Calculated properties

silicon dangling bond with two O back-bonds and one Si back-bond near the SiO2/Si(001) interface (model no. 2), 0.9 Å into the amorphous SiO2 from interface 1, total charge 0, reaction: Si-Cl + H2O → Si-OH + HCl
functional: hybrid DFT (HSE06)
remark: one path at one site in one model; not checked against measurements
forward barrier: 1.45 eV
reverse barrier: 1.66 eV
reaction energy (final less initial state): -0.21 eV

near-interface C adatom dangling bond over second-layer C, 3 × Si back bonds, nitrided SiO2 on polar 4H-SiC, 0.5 Å into the amorphous SiO2 from interface 1, the Si face, (0001), of 4H-SiC against nitrided SiO2, total charge -1, reaction: C-H + H in a bond of the channel → bare C + H2
functional: HISS
remark: one path at one site in one model; the bonds that change differ from those named; a lower spin state wasn't relaxed; the same calculation in HSE06 missed its lab check
forward barrier: 4.71 eV
reverse barrier: 0.84 eV
reaction energy (final less initial state): 3.87 eV

O-vacancy defect near the interface between HfSiO4 and Si(001), 2.7 Å into the amorphous HfSiO4 from interface 1, the upper (001) face of Si against HfSiO4, total charge 0, reaction: the O vacancy + H2 → 2 H on its cations
functional: r2SCAN+rVV10
remark: one path at one site in one model; not checked against measurements
forward barrier: 0.63 eV

a regular Si-O bond near the interface of SiO2 on Si0.75Ge0.25(001) strained to Si, 0.8 Å into the amorphous SiO2 from interface 1, total charge 0, reaction: Si-O + NH3 → Si-NH2 + H-O
functional: DFT (r2SCAN)
remark: one path at one site in one model; may include a change elsewhere in the stack; not checked against measurements
forward barrier: 2.32 eV
reverse barrier: 0.39 eV
reaction energy (final less initial state): 1.93 eV